w-AlN, boron–vacancy complex (B_Al–v_Al), charge -2, spin 1/2, about C1 symmetry, nucleus: B with 4 N at 1.59 to 1.68 Å, part of the defect, 1.59 Å from the atom with the most spin; HSE06 hybrid DFT; CQ(¹¹B) 0.39 MHz; η 0.82; local spin population from Voronoi analysis -0.012 electrons; s-orbital spin population in the atom's PAW sphere -0.005 electrons; PAW-sphere p spin population of the atom -0.016 electrons
sinoite (Si2N2O), boron–hydrogen complex (B_Si–H_i), charge +1, spin 1/2, about C1 symmetry, nucleus: B with 1 O at 1.43 Å and 3 N at 1.52 to 1.70 Å, part of the defect, 1.64 Å from the atom with the most spin; r2SCAN on HSE06 geometries; CQ(¹¹B) -1.17 MHz; local spin population from Voronoi analysis -0.015 electrons
BN (F-43m), C on N's site, charge 0, spin 1/2, about C3v symmetry, nucleus: B with 1 C at 1.56 Å and 3 N at 1.56 to 1.59 Å, 1.56 Å from the atom with the most spin, mean of 3 alike; HSE06 hybrid DFT; CQ(¹¹B) -1.34 MHz; η 0.24; local spin population from Voronoi analysis 0.007 electrons; s-orbital spin population in the atom's PAW sphere -0.002 electrons
quartz (SiO2) (P3221, #154), aluminum–boron complex (Al_Si–B_Si), charge -1, spin 1/2, about C1 symmetry, nucleus: B with 4 O at 1.43 to 1.53 Å, part of the defect, 1.53 Å from the atom with the most spin; r2SCAN on HSE06 geometries (remark: HSE06, which gave the structure, may spread the hole too far); CQ(¹¹B) 0.86 MHz; local spin population from Voronoi analysis -0.016 electrons
diamond cubic Si (Fd-3m, #227), gold–boron complex (Au_Si–B_Si), charge 0, spin 1, about C1 symmetry, nucleus: B with 3 Si at 2.05 to 2.06 Å and 1 Au at 2.27 Å, part of the defect and with the most spin; HSE06 hybrid DFT (remark: the ground state is unsure); CQ(¹¹B) 1.05 MHz; η 0.24; local spin population from Voronoi analysis 0.337 electrons; s-orbital spin population in the atom's PAW sphere 0.012 electrons; PAW-sphere p spin population of the atom 0.158 electrons
4H-SiC, boron–vacancy complex (B_Si–v_C), 4H polytype, charge 0, spin 1/2, on the hexagonal site of C and the quasi-cubic site of Si, about Cs symmetry, nucleus: B with 3 C at 1.63 to 1.64 Å, part of the defect, 3.54 Å from the atom with the most spin; HSE06 hybrid DFT; CQ(¹¹B) 4.11 MHz; η 0.02; local spin population from Voronoi analysis 0.003 electrons
β-Si3N4 (P63/m, #176), boron–boron complex (B_Si–B_Si), charge -1, spin 1/2, about Cs symmetry, nucleus: B with 4 N at 1.59 to 1.71 Å, part of the defect, 1.71 Å from the atom with the most spin; r2SCAN on HSE06 geometries; CQ(¹¹B) 0.58 MHz; local spin population from Voronoi analysis -0.014 electrons
HfSiO4 (I41/amd, #141), boron incorporated on the silicon sublattice (B_Si), charge +1, spin 1, about C2v symmetry, nucleus: B with 4 O at 1.41 to 1.55 Å, part of the defect, 1.55 Å from the atom with the most spin; HSE06 hybrid DFT (remark: a lower, rearranged state exists); CQ(¹¹B) -1.43 MHz; η 0.76; local spin population from Voronoi analysis -0.027 electrons; s-orbital spin population in the atom's PAW sphere -0.009 electrons; PAW-sphere p spin population of the atom -0.027 electrons
rock-salt MgO, boron incorporated on the magnesium sublattice (B_Mg), charge 0, spin 1/2, about C3v symmetry, nucleus: B with 3 O at 1.53 Å and 3 Mg at 2.53 Å, part of the defect and with the most spin; r2SCAN on HSE06 geometries; CQ(¹¹B) -1.58 MHz; local spin population from Voronoi analysis 0.662 electrons
α-quartz GeO2 (P3121), B on Ge's site, charge +1, spin 1, about C1 symmetry, nucleus: B with 4 O at 1.38 to 1.56 Å, part of the defect, 1.56 Å from the atom with the most spin; HSE06 hybrid DFT (remark: a lower, rearranged state exists); CQ(¹¹B) -1.36 MHz; η 0.79; local spin population from Voronoi analysis -0.035 electrons; s-orbital spin population in the atom's PAW sphere -0.009 electrons; PAW-sphere p spin population of the atom -0.029 electrons